First-principles data

Calculations on the (110) face of tetragonal FePt₈ in No. 139 (film thickness 11.7 Å) with MEAM (force field) yield a surface energy of 2.28 J m-2. With r²SCAN+rVV10, we obtain for Ga_Cu in tetragonal CuO in No. 131 (site fraction 1/16) (remark: doubtful: the cells may be in different spin or electronic states, so their differences needn't come from the stated change) a mean density of states in a window of roughly ±0.4 eV centred on EF of 0.564 states/eV per atom. With MACE-MPA-0 (machine-learned potential), we obtain for Ca3MgIn4 in P4/mmm a compression modulus of 32 GPa. Calculations on Ca6NiSb2 in P-62m with MS-PBEl (remark: doubtful: it includes the strain energy of another functional's geometry) yield a heat of formation of -0.52 eV per atom. With Stillinger-Weber (force field), we obtain for ZnHgSSe in Cc an atomic volume of 23.9 Å³/atom. With DFT (r2SCAN), we obtain for monoclinic Pd₃PtSi₈ in No. 12 an atomic volume of 15.9 Å³/atom. Calculations on orthorhombic Pd₅In₂Ge in No. 55 with DFT-PBEsol yield a mean density of states in a window of roughly ±0.4 eV centred on EF of 0.365 states/eV per atom. Calculations on a neutral O vacancy (next to 1 In and 3 Rh) in LiInRh4O8 in F-43m (28-atom cell, from the pure elements) with hybrid DFT (HSE06) (remark: doubtful: it includes the strain energy of another functional's geometry) yield a defect formation energy of 3.09 eV. Calculations on monoclinic Mn₄FeNi₅ in No. 10 with DFT-PBEsol yield a mean separation ⟨d⟩ between iron and its 12 closest neighbors of 2.465 angstrom and a mean separation ⟨d⟩ between nickel and its 12 closest neighbors of 2.467 angstrom. With DFT (r2SCAN), we obtain for the (010) face of monoclinic PbGe₂F₆ in No. 12 (film thickness 13.9 Å) an E_vac − E_CBM of 2.22 eV. Calculations on a neutral Ge interstitial in GeSi7 in P2/c (32-atom cell) with DFT-PBEsol yield a calculated energy gap between occupied and unoccupied states of 0.000 eV. Calculations on the (101) face of tetragonal Cs₂TeI₄ in No. 139 (film thickness 6.4 Å) with HISS (remark: doubtful: it includes the strain energy of another functional's geometry) yield a surface energy of 0.05 J m-2. With DFT-PBEsol, we obtain for the (100) face of monoclinic Mg₂HfO₄ in No. 12 (film thickness 5.3 Å) a valence band maximum below the vacuum level of 6.11 eV. Calculations on monoclinic MnBi₂S₄ in No. 12 with optB86b-vdW (remark: not the ground state) yield a highest spin moment of any atom of 4.255 μ_B. With DFT-PBEsol, we obtain for Ag substituting for Mg in Ca4MgIn3 in R-3m (1 in 4) a mean density of states in a window of roughly ±0.4 eV centred on EF of 0.520 states/eV per atom. With revTPSS, we obtain for I_Se in 2H-NbSe₂ (site fraction 1/16) (remark: doubtful: the cells may differ in a second way, such as a distortion that only some of them made, so their differences needn't come from the stated change) a mean density of states in a window of roughly ±0.4 eV centred on EF of 0.600 states/eV per atom.